Crystal	Space group	Case	Method	Remark	Result
subsurface interstitial O under the stepped Ru(10-15) surface	-	1.0 O atoms/nm², most stable site 2.15 to 4.3 Å deep	rev-vdW-DF2	-	lowest of the three O normal-mode frequencies in a rigid host 600 cm-1; O vib. freq. (fixed host, 2nd highest of 3 modes) 600 cm-1; largest of the three oxygen vibration frequencies in the rigid-lattice approximation 748 cm-1
PF3 adsorbed on the Al/Rh-terminated RhAl(110) surface	-	-	RPBE//rev-vdW-DF2	the same calculation in rev-vdW-DF2 missed its lab check	adsorption energy E_ads (negative = bound) -1.19 eV; energy of formation from HF(g), PH3(g) and H2(g) -2.21 eV
γ-TiAl(110) (Al termination) with a CHC adlayer	-	1.37 nm² cell	rev-vdW-DF2	not checked against measurements; the surface itself rearranges; at best metastable in rev-vdW-DF2	E_form per adsorbate (mean, 11.7 nm⁻², reference states CH4(g), H2(g)) 3.12 eV
gaseous W(CO)(NO)⁺	-	triplet, cation of: carbonyl(nitrosyl)tungsten	ωB97X-D3(BJ)	a ground state's spin is unsure	zero point energy (ZPE) 0.434 eV; lowest vibrational frequency in the harmonic approximation 94 cm-1; highest harmonic frequency 2228 cm-1
reaction MoBr4(g) + N2H4(g) → Mo(s) + N2(g) + 4 HBr(g)	-	-	CCSD(T) with measured sublimation enthalpies	-	298 K reaction enthalpy -1.16 eV
clean GaAs(001)-β2(2×4)	-	reaction AsH2C(CH3)3(g) → AsHC(CH3)3* + H* (dissociative adsorption; AsHC(CH3)3 goes to the Ga atom and H to the As atom) at a threefold atom at the trench's edge and the dimer atom that it bears (bare Ga and bare As), 2.55 nm² cell	ωB97M-V//r2SCAN+rVV10	r2SCAN+rVV10 missed its lab check on barriers	energy barrier measured from the adsorbed state 1.45 eV; TS energy vs. separated reactants 0.23 eV; Ea,rev 1.23 eV
SiMe3(NHSiMe3) adsorbed on Si(100)-(2×1), with one NH2 and one H on each dimer, and every NH2 on the same side of the row	-	coverage 0.85 per nm², intact	rev-vdW-DF2//r2SCAN+rVV10	not checked against measurements	adsorption energy (negative if bound) -0.63 eV
monoclinic HfO2	P2_1/c, No. 14	Mg_Hf, charge -2	DFT-r2SCAN	such values missed their lab check, which had only other elements; the frozen core may make Hf's shifts 10 to 20% too large	defect-induced change in the 4f binding energy of one hafnium atom 3.2 Å from the center of the defect (initial-state model, relative to the perfect crystal) -0.58 eV; initial-state ΔEB(Hf 4f) w.r.t. perfect crystal (avg. of 2 atoms at r = 3.4 Å from defect center, lower-valued of 2 site types at this r) -0.56 eV; Hf 4f BE(defective) − BE(pristine), initial state only, 2-atom mean for the higher-valued of 2 kinds of site at 3.4 Å from the defect centre -0.45 eV; defect-induced change in the 4f binding energy of one hafnium atom 3.5 Å from the center of the defect (initial-state model, relative to the perfect crystal) -0.47 eV; defect-induced change in the 4f binding energy of one hafnium atom 3.6 Å from the center of the defect (initial-state model, relative to the perfect crystal) -0.50 eV